Computed values

| Formula | Symmetry | Method | Result |
|---|---|---|---|
| HfZrN2 | No. 166 | r2SCAN meta-GGA | net spin moment 0.00 Bohr magnetons per atom |
| Nb4ZnSi (3 1 0) surface | No. 124 | r2SCAN meta-GGA | work function 3.85 eV |